## Ba4PTe2Br (I4/mmm)
PET-OMAD-S+D3(BJ) (machine-learned potential) results
lowest optical phonon at the zone centre (negative if imaginary): 42.04 cm⁻¹

## Ga8P4As3Sb (P3m1)
GFN1-xTB (tight binding) results
elastic constant C44: 25.28 GPa
Poisson's ratio (Hill average): 0.314
Vickers hardness (empirical estimate): 4.021 GPa
longitudinal speed of sound in a polycrystal: 4.679 km/s
transverse speed of sound in a polycrystal: 2.436 km/s
elastic Debye temperature: 282.2 K

## Ga2Ni2PtIrTi2 (P-4m2)
PBEsol results
formation energy: -0.67 eV per atom

## TiMnCo4 (F-43m), +3% biaxial strain in the (001) plane, other dimensions held
PBEsol+DMFT results
largest lasting moment of a d shell in the paramagnet: 3.663 μB
largest instantaneous moment of a d shell: 3.798 μB